Calculated properties

[PET-OMat-S (machine-learned potential)] NiPdIn4 intermetallic in No. 123: mean atomic volume = 21.4 Å3/atom
[r2SCAN] Ba6Sr2MgCa3 intermetallic in No. 44: mean atomic volume = 52.3 Å3/atom
[PBEsol] lutetium zirconium phosphide Lu2ZrP3 in No. 139 (remark: doubtful: it relaxed to a cell whose proportions differ from the given one's by over 8%): mean atomic volume = 19.2 Å3/atom
[LDA] gallium tantalum oxide GaTaO4 in No. 65, under uniaxial strain of +1% in the [010] direction: mean atomic volume = 10.7 Å3/atom